Task: estimate the PET-MAD-S 1.6 (machine-learned potential) result for ordered In₀.₂₅Al₀.₇₅P₀.₅Sb₀.₅ in Pmm2.
Answer: bulk modulus 60 GPa